trigonal SrCuO6I(11-20) slab (P312, no. 149), thickness t = 5.1 Å by r²SCAN+D4 -> ionization energy 6.34 eV
Hf2NiZnN (P4/nmm), (100) surface, 13.6 Å film by r2SCAN -> average nearest-neighbor distance 2.306 Å, distance between the top and bottom atomic planes of the slab 12.84 Å, shortest interatomic distance d_min 2.041 Å